Q: What does DFT (r2SCAN) give for an O vacancy plus 2 H near the a-SiO2/a-InGaZnO4 heterointerface, model 2 (in the amorphous InGaZnO4, 2.3 Å away from interface 1) (remark: one site in one model; the defect moves or rebonds away from this site; an unsure charge correction; a lower structure may be missing; the passivant doesn't stay bonded at the defect; its depth differs with its charge; not checked against measurements)?
A: The binding energy (positive if bound) relative to 2 separate atoms of interstitial H 5.0 Å into the amorphous InGaZnO4 (Fermi level at the VBM of amorphous InGaZnO4) is 0.55 eV, the binding energy (positive if bound) relative to 2 separate atoms of interstitial H 5.0 Å into the amorphous InGaZnO4 (Fermi level at mid-gap of amorphous InGaZnO4) is 0.55 eV and the binding energy (positive if bound) relative to 2 separate atoms of interstitial H 5.0 Å into the amorphous InGaZnO4 (Fermi level at the CBM of amorphous InGaZnO4) is 0.55 eV.